{"compound": "gas-phase abstraction Pt(MeCp)(CH3)3 + Cl → Pt(cyclo[C(CH2)CHCHCHCH])(CH3)3 + HCl", "method": "collision theory for hard spheres 5 Å across", "remark": "not checked against measurements; no saddle was found, and the real rate may be far lower", "decadic logarithm of an upper limit on the reaction rate constant in cm³ per molecule per second at 100 °C in the high-pressure limit": -9.4, "decadic logarithm of an upper limit on the reaction rate constant in cm³ per molecule per second at 200 °C in the high-pressure limit": -9.4, "decadic logarithm of an upper limit on the reaction rate constant in cm³ per molecule per second at 300 °C in the high-pressure limit": -9.3, "decadic logarithm of an upper limit on the reaction rate constant in cm³ per molecule per second at 400 °C in the high-pressure limit": -9.3}
{"compound": "the gas-phase oxidative addition RhH(CO)3 + SiH4 → RhH2(SiH3)(CO)3", "method": "collision-limit rate theory on CCSD(T)//ωB97X-D3(BJ)", "remark": "the same calculation in ωB97M-V missed its lab check on rates; no saddle was found, and the real rate may be far lower; may be far slower at low pressure", "decadic logarithm of an upper limit on the reaction rate constant in cm³ per molecule per second at 100 °C in the high-pressure limit": -9.4, "decadic logarithm of an upper limit on the reaction rate constant in cm³ per molecule per second at 200 °C in the high-pressure limit": -9.3, "decadic logarithm of an upper limit on the reaction rate constant in cm³ per molecule per second at 300 °C in the high-pressure limit": -9.3, "decadic logarithm of an upper limit on the reaction rate constant in cm³ per molecule per second at 400 °C in the high-pressure limit": -9.4}